Calculated properties

amorphous InGaZnO4 generated with a cooling rate of 270 K/ps, O atom (bonded to 2 Ga and 1 Zn at 1.83 to 1.92 Å), quenched, defect-free, sample ID 8
functional: DFT (r2SCAN)
remark: such values missed their lab check; a learned potential made the glass
¹⁷O quadrupole coupling C_Q (eQV_zz/h): 4.61 MHz
asymmetry parameter of the nuclear quadrupole interaction: 0.14

product complex for the gas-phase ligand-exchange reaction Co(CH2CHCH2)(CO)3 + Zn(C2H5)2 → Co(C2H5)(CO)3 + Zn(CH2CHCH2)(C2H5), singlet spin state
functional: PW6B95-D3(BJ)//ωB97X-D3(BJ) (ωB97X-V for some structures)
remark: not checked against measurements
ΔH(298 K) relative to separated reactants: 31.4 kJ mol⁻¹